First-principles data

Task: estimate the r2SCAN result for the B(Si)–C(N) pair in β-Si3N4.
Answer: lowest energy found relative to the nearest pair (charge -2, 3.11 Å apart) -0.07 eV, lowest energy found relative to the nearest pair (charge -2, 3.3 Å apart) -0.14 eV, lowest energy found relative to the nearest pair (charge -2, 3.38 Å apart) -0.18 eV and lowest energy found relative to the nearest pair (charge -2, 3.58 Å apart) -0.24 eV

Q: What does r2SCAN give for the La(Al)–Zr(Al) pair in alpha-Al2O3?
A: The lowest energy found relative to the nearest pair (charge +1, 3.85 Å apart) is 0.75 eV.